Simulation summary

Ba3SrAs2N (Immm) was studied in r2SCAN+rVV10, where its average atomic basin volume of barium from Bader analysis equals 29.0 Å^3, its average atomic basin volume of strontium from Bader analysis equals 19.0 Å^3, its average atomic basin volume of arsenic from Bader analysis equals 47.3 Å^3 and its average atomic basin volume of nitrogen from Bader analysis equals 17.4 Å^3.

monoclinic Cu2FeF6 (P21/c) was studied in r2SCAN+U, where its average atomic basin volume of copper from Bader analysis equals 9.5 Å^3, its average atomic basin volume of iron from Bader analysis equals 9.5 Å^3 and its average atomic basin volume of fluorine from Bader analysis equals 13.6 Å^3.

Ti2Mn2Rh2GeSi (P-4m2) was studied in r2SCAN meta-GGA, where its average atomic basin volume of titanium from Bader analysis equals 8.8 Å^3, its average atomic basin volume of manganese from Bader analysis equals 12.0 Å^3, its average atomic basin volume of rhodium from Bader analysis equals 17.1 Å^3, its average atomic basin volume of germanium from Bader analysis equals 14.0 Å^3 and its average atomic basin volume of silicon from Bader analysis equals 12.7 Å^3.

Within r2SCAN meta-GGA, orthorhombic Gd4Zn3Si5 (Pmm2) is found to have an average atomic basin volume of gadolinium from Bader analysis of 18.2 Å^3, an average atomic basin volume of zinc from Bader analysis of 17.8 Å^3 and an average atomic basin volume of silicon from Bader analysis of 21.9 Å^3.